Computed values

Within r2SCAN with HSE06's shift, amorphous silicon boron oxynitride (Si0.73B0.27O1.032N0.556) (remark: a learned potential made the glass) is found to have a theoretical Tauc band gap of 5.23 eV and an index of refraction at 633 nm of 1.629.
Within r2SCAN with HSE06's shift, a-Ta0.95Ti0.05Ox (remark: a learned potential made the glass) is found to have a theoretical Tauc band gap of 4.48 eV and an index of refraction at 633 nm of 2.131.
amorphous silver-gallium-selenium (25 at.% Ag, 25 at.% Ga and 50 at.% Se) was studied in r2SCAN with HSE06's shift (remark: a learned potential made the glass; this method failed a lab check: Tauc gap, between like materials), where its theoretical Tauc band gap equals 1.69 eV.
amorphous Al61Ta20La19 oxide was studied in r2SCAN with HSE06's shift (remark: a learned potential made the glass), where its theoretical Tauc band gap equals 5.39 eV and its index of refraction at 633 nm equals 1.855.
Within r2SCAN with HSE06's shift, a-Te0.38As0.24Se0.23Ge0.15 (remark: a learned potential made the glass; this method failed a lab check: Tauc gap, between like materials) is found to have a theoretical Tauc band gap of 0.853 eV.
amorphous Ga50Ta50 oxide was studied in r2SCAN with HSE06's shift (remark: a learned potential made the glass), where its theoretical Tauc band gap equals 4.83 eV and its index of refraction at 633 nm equals 1.974.
a-Si0.79Li0.21Ox was studied in r2SCAN with HSE06's shift (remark: a learned potential made the glass), where its theoretical Tauc band gap equals 7.30 eV and its index of refraction at 633 nm equals 1.499.
a-Si0.55P0.3Zr0.15Ox was studied in r2SCAN with HSE06's shift (remark: a learned potential made the glass), where its theoretical Tauc band gap equals 6.18 eV and its index of refraction at 633 nm equals 1.570.
Within r2SCAN with HSE06's shift, a-Ti0.76Nb0.15Ta0.09Ox (remark: a learned potential made the glass) is found to have a theoretical Tauc band gap of 4.04 eV and an index of refraction at 633 nm of 2.405.
a-Te0.3Sb0.28Se0.22Si0.2 was studied in r2SCAN with HSE06's shift (remark: a learned potential made the glass; this method failed a lab check: Tauc gap, between like materials), where its theoretical Tauc band gap equals 0.951 eV.
Within r2SCAN with HSE06's shift, a-Si0.57Y0.23Ge0.2Ox (remark: a learned potential made the glass) is found to have a theoretical Tauc band gap of 5.78 eV and an index of refraction at 633 nm of 1.627.
Within r2SCAN with HSE06's shift, a-Ti0.54Al0.46Ox (remark: a learned potential made the glass) is found to have a theoretical Tauc band gap of 4.10 eV and an index of refraction at 633 nm of 2.139.
Within r2SCAN with HSE06's shift, a-Ti0.4Al0.33Hf0.27Ox (remark: a learned potential made the glass) is found to have a theoretical Tauc band gap of 4.32 eV and an index of refraction at 633 nm of 2.083.
Within r2SCAN with HSE06's shift, a-Te0.39Ge0.37As0.24 (remark: a learned potential made the glass; this method failed a lab check: Tauc gap, between like materials) is found to have a theoretical Tauc band gap of 0.439 eV.
a-Al0.82Hf0.18Ox was studied in r2SCAN with HSE06's shift (remark: a learned potential made the glass), where its theoretical Tauc band gap equals 5.84 eV and its index of refraction at 633 nm equals 1.762.
a-Y0.59Sr0.27La0.14Ox was studied in r2SCAN with HSE06's shift (remark: a learned potential made the glass), where its theoretical Tauc band gap equals 4.75 eV and its index of refraction at 633 nm equals 1.947.